Within r2SCAN ΔSCF on HSE06 geometries, a Hf atom (bonded to 6 O at 2.05 to 2.25 Å; 2.2 Å from the defect's centre; 4.1 Å into the monoclinic HfO2 from the interface) at an O vacancy (charge +1; spin moment 1 μB; 5.9 Å into the monoclinic HfO2 from the interface) in a stack of monoclinic HfO2(001) on amorphous SiO2 (remark: atoms' shifts narrowly missed their lab check; one small model of the interface; the mean of any spin-split line; includes a move of the unpaired electrons, which photoemission may not show; the frozen core made Hf's shifts 21% too large in test molecules) is found to have a Hf 4f BE shift vs. the mean BE inside defect-free m-HfO2 of -0.18 eV.